DFT results

vdW-DF-cx gives L12 FePd3 a net spin moment of 1.1 μB per atom. In experiments on it, the saturation moment per atom is 1.1 μB (Cu3Au type, atomically ordered, low temperature).
r2SCAN gives FeMn4 (space group I4/m) (at 12 GPa) a net spin moment of 0.0 μB per atom.
r2SCAN gives Ni2PtFe (space group P4/mmm) a net spin moment of 1.3 μB per atom.
r2SCAN predicts that BaMn2Bi2O (space group P4/mmm) has a net spin moment of 0.0 μB per atom.